Task: estimate the collision-limit rate theory on PW6B95-D3(BJ)//ωB97X-D3(BJ) result for gas-phase ligand exchange between TiF$_4$ and AlH(CH$_3$)$_2$ to form TiHF$_3$ and Al(CH$_3$)$_2$F (remark: not checked against measurements; no saddle was found, and the real rate may be far lower).
Answer: log10 rate constant (upper bound, cm3 molecule-1 s-1, 100 °C, high-P limit) -9.5, log10 rate constant (upper bound, cm3 molecule-1 s-1, 200 °C, high-P limit) -9.5, log10 rate constant (upper bound, cm3 molecule-1 s-1, 300 °C, high-P limit) -9.4 and log10 rate constant (upper bound, cm3 molecule-1 s-1, 400 °C, high-P limit) -9.4